Computed values

Crystal; Space group; System; Theory; Magnetic moment per atom [Bohr magnetons per atom]
monoclinic OsHBr₂Cl₄; C2/m, no. 12; -; rev-vdW-DF2; 0.37
monoclinic Mn₂Fe₃Co₂ (110) surface; C2/m, no. 12; 11.4 Å thick; DFT-HSE06; 3.00
MnFe3PtNi3; Imm2; -; DFT-r2SCAN; 1.90
rhombohedral Mn₂Fe₃Ge₃; R3̄m, no. 166; -; LDA (VWN); 0.26